[HISS] C-site vacancy in the interface region of SiO2 on a 4H-SiC(1-100) substrate, 0.2 Å from interface 1 inside the 4H-SiC, coordinated by 1 O and 3 Si (remark: one site in one model; the defect moves or rebonds away from this site; its rebonding leaves an atom further out short of a bond; the same calculation in HSE06 missed its lab check): Hubbard U of the defect level, U_eff, with q = +1 as the middle charge state = 2.11 eV, Hubbard U of the defect level, U_eff, with q = 0 as the middle charge state = 2.35 eV
[HSE06] an N vacancy near the interface of pseudomorphic Al0.5Ga0.5N on GaN(0001), 6.1 Å into the Al0.5Ga0.5N from interface 1, the Ga face, (0001), of GaN against Al0.5Ga0.5N, at a site bonded to 2 Al + 2 Ga (remark: one site in one model; this method missed its lab check): Hubbard U of the defect level, U_eff, with q = +2 as the middle charge state = -0.08 eV, Hubbard U of the defect level, U_eff, with q = +1 as the middle charge state = 2.78 eV, Hubbard U of the defect level, U_eff, with q = 0 as the middle charge state = 0.27 eV